## IrSn$_2$ intermetallic [Fm$\bar{3}$m]
PBEsol results
density of states within about 0.4 eV of the Fermi energy: 0.446 states/eV per atom

## HfSiTe (hafnium silicon telluride) [P4/nmm]
PBE+rVV10L results
density of states within about 0.4 eV of the Fermi energy: 0.230 states/eV per atom